Formula	System	Method	Remark	Energy relative to AbC AbC stacking [meV per unit cell]	Interlayer spacing between the facing atomic planes [Å]
2L ZrSe2 with parallel AbC BcA stacking	stacking sequence read from the bottom up, capital letters denote anions	rev-vdW-DF2	not checked against measurements; sensitive to the choice of valence shells	39.77	3.159